Simulation summary

PBEsol on HSE06 geometries predicts that the magnesium–boron complex (Mg_Ga–B_Ga) in wurtzite GaN (space group P6_3mc) (charge 0, spin 1/2, about C1 symmetry, nucleus: Ga with 4 N at 1.92 to 1.94 Å, 1.93 Å from the atom with the most spin) (remark: the isotropic part lacks core polarization) has an isotropic hf interaction constant a of ⁶⁹Ga of -84.0 MHz and an axial hyperfine coupling constant b of ⁶⁹Ga (with A∥ = a + 2b) of -1.85 MHz.
HSE predicts that the lithium–calcium complex (Li_i–Ca_Ga) in monoclinic Ga2O3 (charge +1, spin 1/2, on the Ga site with 6 O at a mean 2.00 Å, about C1 symmetry, nucleus: Ga with 6 O at 1.94 to 2.07 Å, 4.39 Å from the atom with the most spin) (remark: the isotropic part lacks core polarization) has an isotropic hf interaction constant a of ⁶⁹Ga of -9.41 MHz and an axial hyperfine coupling constant b of ⁶⁹Ga (with A∥ = a + 2b) of 0.78 MHz.
PBEsol on HSE06 geometries gives a platinum atom occupying a gallium lattice site in zinc-blende GaAs (charge 0, spin 3/2, about Td symmetry, nucleus: Ga with 4 As at 2.45 to 2.46 Å, 8.01 Å from the atom with the most spin, mean of 12 alike) (remark: the ground state is unsure; the isotropic part lacks core polarization) an isotropic hf interaction constant a of ⁶⁹Ga of 7.30 MHz and an axial hyperfine coupling constant b of ⁶⁹Ga (with A∥ = a + 2b) of 0.63 MHz.
DD-PBE0 on HSE06 geometries predicts that the vacancy–silicon complex (Vac_Ga–Si_Ga) in zinc-blende GaP (charge 0, spin 1, about Cs symmetry, nucleus: Ga with 4 P at 2.35 to 2.38 Å, 2.35 Å from the atom with the most spin, mean of 2 alike) (remark: the isotropic part lacks core polarization) has an isotropic hf interaction constant a of ⁶⁹Ga of -19.8 MHz and an axial hyperfine coupling constant b of ⁶⁹Ga (with A∥ = a + 2b) of 1.79 MHz.